When Sr₂Pt₂Al [P3₁21] is calculated with r²SCAN, the net spin moment is 0.0 μB per atom.

We ran r²SCAN on Sr₁₁Si₄O₁₉ [I-4m2] and found that its net spin moment is 0.0 μB per atom.

When Ac₂AgPO₂ [P6₃/mmc] is calculated with r²SCAN, the net spin moment is 0.0 μB per atom.

We ran r²SCAN on Sn₂B₂O₇ [C2/m] and found that its net spin moment is 0.0 μB per atom.